- Sc<sub>2</sub>STe<sub>2</sub> (R-3m, #166), biaxially strained by +1.6% in the (0001) plane, cell otherwise fixed: r2SCAN+rVV10 energy relative to the unstrained structure 4.298 meV/atom, direction-averaged in-plane stress σ<sub>ip</sub> (positive for tension) 1.720 GPa